Calculated properties

single GaSe sheet on a polar monolayer In$_2$Te$_3$ substrate of the α-In$_2$Se$_3$ structure type, 2×2 on √3×√3 cells, rotated by 30°, the polar layer strained to fit; r2SCAN+rVV10 (remark: not checked against measurements); biaxial strain of the α-In2Se3-type In2Te3 layer 0.16 %; magnitude of ΔV across a lone α-In$_2$Se$_3$-type In$_2$Te$_3$ layer on this lattice 1.003 V; biaxial lattice strain on GaSe 0.00 %